First-principles data

compound, symmetry, system, theory, remark, result
cubic zinc selenide, -, "substitutional Ge on the Se site (Ge_Se), each chemical potential set to the energy per atom of the pure element", rev-vdW-DF2 with HSE06 band edges, not checked against measurements, defect formation energy with E_F halfway between the VBM and CBM 3.57 eV; defect charge state q (E_F at midgap) 0.00 e
gas-phase dissociation Me2O⁺ → CH2OMe + H⁺, -, parent molecule: dimethyl ether, ωB97M-V//ωB97X-D3(BJ), not checked against measurements, ΔE_diss(0 K) 7.77 eV
"Al2O3 (amorphous, bare surface)", -, "surface Al atom (bonded to 3 O, and to Cl of the adsorbate; 0.1 Å below the adsorbate-free surface's top heavy atom) beside reacted HCl (split into Cl (on Al) and H (on O)), coverage = 0.90/nm2", r2SCAN+rVV10, "one small patch, and a learned potential made the glass; other products may be lower", Al-O bond length (min) 1.71 angstrom; longest Al–O bond length 1.83 angstrom; Al–Cl bond length to the adsorbate 2.12 angstrom
adsorbate-free W(110) paired with AlN(0001) bearing one NH2 or NH3 on each surface Al atom in a 3:1 ratio, -, "initial uptake of tetrakis(dimethylamido)hafnium after the inhibitor acetylacetone (enol) (100 Pa; a full layer wherever it stays), P_prec = 10 Pa", transition-state theory on r2SCAN+rVV10 (no better than guessing on published processes), "this method missed its lab check on sticking probabilities; first steps on ideal surfaces, not a film's selectivity; this approach missed its lab check on selectivity; uptake on W(110) may be too high", log10 of the W(110)/AlN uptake rate ratio at 150 °C -13.1; log10 of the W(110)/AlN uptake rate ratio at 250 °C -11.1; log10 of the W(110)/AlN uptake rate ratio at 350 °C -9.7
substoichiometric polar Pca2_1 ZrO2 with uncompensated oxygen vacancies occupying 1.56% of the O sublattice, -, "(111) layer strained +2% along both in-plane axes, Zr32O63 cell, single ferroelectric domain, long axis labeled 1, polarized along axis 3 relative to the fluorite structure", r2SCAN, not checked against measurements, elastic constant C11 274 GPa; elastic constant C22 359 GPa; elastic constant C33 354 GPa; elastic constant C23 108 GPa; elastic constant C13 69 GPa; elastic constant C12 94 GPa
the gas-phase reaction WCl4 + H2 → WHCl3 + HCl, -, -, PBE0-D3(BJ), -, imaginary frequency of the transition state (absolute value) 453 1/cm; H-H distance of the breaking bond at the TS 1.036 angstrom; R_TS(W-Cl) for bond breaking 2.545 angstrom; Cl···H separation in the TS structure for the nascent bond 1.609 angstrom; W···H separation in the TS structure for the nascent bond 1.770 angstrom
gaseous CrO2HEt, -, name: ethylhydridodioxochromium, CCSD(T)//ωB97X-D3(BJ), not checked against measurements, IP_vert 10.51 eV; EA_ad (rearranged anion structure) 2.35 eV
transition state 3 for aqueous-phase rupture of the Si–N bond by NH2O⁻ in a SiF3-N(SiH3)2 cluster representing silicon nitride, -, "3 further explicit waters, etchant at 1 mol/L, associative path; at this point: Si-N breaks", B3LYP-D4/C-PCM, -, Si-N bond distance (bond to the leaving group) 1.770 angstrom; abs(ν_imag) 105 1/cm
niobium indium carbide MAX phase, -, cell and coordinates from the r²SCAN meta-GGA, PBEsol, -, ⟨v_F⟩ 5.13 ×10⁵ m/s
the transition state of the gas-phase ligand exchange AlF3 + SiH2I2 → AlF2I + SiH2FI, -, singlet path, ωB97X-D3(BJ), -, d(Al–F) of the breaking bond 1.80 angstrom; Al–F Mayer BO (bond being broken) 0.62; d(Si–I) of the breaking bond 2.79 angstrom; Si–I Mayer BO (bond being broken) 0.61; d(Al–I) of the forming bond 2.53 angstrom; Al–I Mayer bond order (forming bond) 0.80
surface reaction TaF2(ads) + H(ads) → TaF(ads) + HF(ads) on N-terminated ε-TaN(10-11), -, -, rev-vdW-DF2, "this method missed its lab check; freeing the products takes more than this barrier; only an estimate, as no saddle converged; a reactant or product has no intact minimum", activation energy E_a (reference: reactants adsorbed separately) 2.81 eV
"In-Ga-Zn oxide (amorphous, 1:3:2 metal atomic ratio)", -, "O atom (bonded to 1 In, 1 Ga and 1 Zn at 1.83 to 2.20 Å), sample 4, generated by quenching, no defect introduced", r2SCAN with semicore states, such values missed their lab check; a learned potential made the glass, ¹⁷O QCC (C_Q) 4.10 MHz
gas-phase dissociation tBuBr → tBu + Br, -, parent molecule: tert-butyl bromide, B2GP-PLYP-D3(BJ)//ωB97X-D3(BJ), not checked against measurements, bond cleavage energy at 0 K 2.89 eV
Si dangling bond (backed by three O) with added H near the interface of nitrided SiO2 on Si(110), -, "z = 6.1 Å into amorphous SiO2, with z = 0 at interface 1", r2SCAN, one site in one model; a lower structure may be missing; the same calculation in HSE06 missed its lab check, passivation energy relative to H2 molecules (negative if exothermic) with the Fermi level at Si midgap -1.88 eV
h-boron nitride, P63/mmc, substitutional vanadium on the B site, r2SCAN+rVV10 with HSE06 band edges, less sure for a partly filled d or f shell; an unsure finite-size correction; the host's gap may be too narrow; this method missed its lab check, charge-state transition level (2+/+) referenced to the VBM 0.63 eV; charge-state transition level (2+/+) under the CBM 4.88 eV
reaction Mo((CH3)3CN)2(N(CH3)2)2* + O* → Mo((CH3)3CN)2(CH3NCH2)(N(CH3)2)* + OH* on Mo(110) precovered with 4.6 O per nm², -, periodic surface cell of 1.75 square nanometres, harmonic transition-state theory on RPBE//rev-vdW-DF2, "may be too fast, as any rise to the separated fragments isn't counted", log10 of the forward rate constant in site⁻¹ s⁻¹ at 200 °C and unit coverages -4.4; log10 of the forward rate constant in site⁻¹ s⁻¹ at 300 °C and unit coverages -1.5; log10 of the forward rate constant in site⁻¹ s⁻¹ at 400 °C and unit coverages 0.6
"release of N,N'-dimethylacetamidinate from adsorbed Al(Me-amd)I2 as Me-amd*, leaving AlI2*, on Al/Ir-terminated IrAl(110)", -, "Me-amd: N,N'-dimethylacetamidinate", RPBE//rev-vdW-DF2, an adsorbate has partly split, activation energy from the adsorbed reactant 0.19 eV
free-standing (001) slab of polar orthorhombic (Pca21) HfO2 with 6 cation layers, -, "c as the polar axis, per 1×2 cell of area 52 Å²: 2 Lu replacing Hf in the innermost layers, 1 O missing, negative surface decorated with 2 H⁺ and positive surface with as many OH⁻", r2SCAN+rVV10, not checked against measurements, effective coordination number averaged over Lu sites 5.8; mean Lu–ligand bond length 2.190 angstrom; average atoms-in-molecules (AIM) charge on lutetium 2.11 e; shortest interatomic distance d(Lu–Lu) 3.36 angstrom; minimum distance between Lu and the oxygen vacancy 2.00 angstrom; average bond vector change in regions remote from the dopants 0.14 angstrom
gaseous GaH2Me, -, name: dihydrido(methyl)gallium, ωB97X-D3(BJ), -, zero-point energy correction 1.323 eV; lowest harmonic vibrational wavenumber 20 1/cm; highest harmonic frequency 3159 1/cm
Hf2 Ni1, I4/mcm, cell and coordinates from the r²SCAN meta-GGA, HSE06, -, "ρλ along the a axis at constant λ 39.7 ×10⁻¹⁶ Ω m²; (ρ₀λ)_c, constant mean free path 24.2 ×10⁻¹⁶ Ω m²; ρ×λ figure of merit (constant mean free path, from the isotropic average of the conductivity tensor) 32.7 ×10⁻¹⁶ Ω m²"
otherwise H-covered Si(110), -, "reaction SiH2CH3* → SiH* + CH4(g) (elimination from an adsorbed fragment; the group's CH3 leaves with one of its own H atoms) at two bonded surface atoms (Ge-SiH2CH3 and Ge-H), 1.25 nm² cell", transition-state theory on HSE06-D3(BJ)//r2SCAN+rVV10, not checked against measurements, decadic logarithm of the kinetic constant in 1/s from the starting configuration of the reaction path at 400 °C -7.3; decadic logarithm of the kinetic constant in 1/s from the starting configuration of the reaction path at 600 °C -2.5; decadic logarithm of the kinetic constant in 1/s from the starting configuration of the reaction path at 800 °C 0.6; decadic logarithm of the kinetic constant in 1/s from the starting configuration of the reaction path at 1000 °C 2.6
Ru on Ir(111)-supported pseudomorphic bilayer Rh (one adatom), -, -, r2SCAN+rVV10, not checked against measurements; the program warned about an electronic state; functionals disagree on its spin; the slab's magnetism may be an artefact; the added element's arrangement is assumed, adatom migration barrier for hopping in the most favorable direction 0.216 eV
reaction Rh(CH3NC(CH2)NCH3)* → Rh* + CH3NC(CH2)NCH3* on Si-terminated MnP-type RhSi(011) (axes b < a < c), -, -, harmonic transition-state theory on optB88-vdW//rev-vdW-DF2, the same calculation in rev-vdW-DF2 missed its lab check on barriers; no saddle was found on the path, "log10 of the forward rate constant in s⁻¹ at 200 °C 2.7; log10 of the forward rate constant in s⁻¹ at 300 °C 4.8; log10 of the forward rate constant in s⁻¹ at 400 °C 6.3; common logarithm of the rate constant of the back reaction in s⁻¹ per site, at 300 °C and unit coverages 10.4"
aqueous oxidation of the Si-Si bond of Si(SiH3)F2-SiH3 (a cluster model of silicon) by H2O2 with F⁻, -, "multi-step oxidation pathway, 3 extra explicit waters, 1 mol L⁻¹ pre-associated etchant", B3LYP-D4/C-PCM, this method missed its lab check, Gibbs free energy increase at 25 °C between the two points that define the ωB97M-V barrier 32.5 kJ/mol